Computed values

Ca6SnSe2S6 (Fm-3m)
functional: PET-OMat-S (machine-learned potential)
G_H: 31.98 GPa
Young's modulus (Voigt–Reuss–Hill average): 78.20 GPa
elastic tensor component C11: 99.74 GPa
elastic tensor component C12: 20.63 GPa
elastic tensor component C44: 27.73 GPa
VRH Poisson's ratio: 0.223

monoclinic barium triselenide (C2/m)
functional: r2SCAN+D3(BJ)-ATM+SOC
remark: doubtful: it includes the strain energy of another functional's geometry
relative energy E_rel (reference: P-421m structure): 96.96 meV/atom

tetragonal stannic sulfide (I4/mcm)
functional: PET-OMat-S (machine-learned potential)
enthalpy of formation: -0.19 eV/atom
experiment: SnS2 (trigonal, P-3m1): formation enthalpy -0.58 eV/atom

rhombohedral Bi3AsS6 (R3m)
functional: r2SCAN+rVV10
calculated E_g (direct): 0.593 eV

cubic Mn3Ru (Pm-3m)
functional: GAM
remark: doubtful; without LO-TO splitting
highest-frequency Γ mode without LO–TO splitting: 222 cm^-1

Ca2Sn2GeP (P4mm)
functional: r2SCAN
average volume per atom: 26.7 Å^3/atom

trigonal TlSbTeO6 (P312), -2% biaxial strain in the (0001) plane
functional: r2SCAN
calculated band gap: 2.70 eV

orthorhombic Cs4Br2IClF4 (Amm2)
functional: r2SCAN
electron effective mass: 1.88 m₀